DFT results

Calculations on rhombohedral NbSi3C4 [R3m, No. 160] with LAK yield an electronic density of states near the Fermi level (within about 0.2 eV) of 0.325 states/eV per atom. With PBEsol, we obtain for cubic BaFeO3 [Pm-3m] (-2.4% uniaxial strain along [111]) an electronic density of states near the Fermi level (within about 0.2 eV) of 0.230 states/eV per atom, a spin polarization near EF of -22.94 %, a maximum site-projected spin moment of 2.818 μ_B, an energy difference ΔE with respect to the unstrained lattice of 6.820 meV/atom and a uniaxial stress (tension positive) of -7.346 GPa. With PBEsol+SOC, we obtain for cubic ScNi4Zn [F-43m, No. 216] an electronic density of states near the Fermi level (within about 0.2 eV) of 0.629 states/eV per atom. Calculations on rhombohedral Sc4CoZnAlGa [R3m, No. 160] with WC yield an electronic density of states near the Fermi level (within about 0.2 eV) of 0.557 states/eV per atom, a spin polarization near EF of 7.79 % and a maximum site-projected spin moment of 1.091 μ_B. Calculations on ReSSe [Cm] with BEEF-vdW yield an electronic density of states near the Fermi level (within about 0.2 eV) of 0.402 states/eV per atom. With r²SCAN, we obtain for Co4CuIn [F-43m] an electronic density of states near the Fermi level (within about 0.2 eV) of 0.936 states/eV per atom, a spin polarization near EF of -57.93 % and a maximum site-projected spin moment of 1.916 μ_B. With PBEsol, we obtain for tetragonal MnCoSi [I4mm, No. 107] an electronic density of states near the Fermi level (within about 0.2 eV) of 0.642 states/eV per atom, a mean Fermi velocity ⟨vF⟩ of 2.776 10⁵ m/s, a spin polarization near EF of 63.82 %, an isotropic shear modulus μ (Hill approximation) of 104.1 GPa, an E_VRH of 271.9 GPa and an elastic tensor component C11 of 382.9 GPa. With BEEF-vdW, we obtain for monoclinic Ni3Sn4 [C2/m, No. 12] (+4.5% shear, axes [001] and [010]) an electronic density of states near the Fermi level (within about 0.2 eV) of 0.409 states/eV per atom.